DFT results

Q: What does PBEsol on HSE06 geometries give for the Ag_Al defect in w-aluminum nitride (charge -1, spin 1/2, about C3v symmetry, nucleus: Al with 4 N at 1.86 to 1.91 Å, 1.86 Å from the atom with the most spin, mean of 3 alike) (remark: the isotropic part lacks core polarization)?
A: The ²⁷Al isotropic hyperfine coupling constant is -11.0 MHz and the b(²⁷Al) = (A_∥ − A_iso)/2 is 0.44 MHz.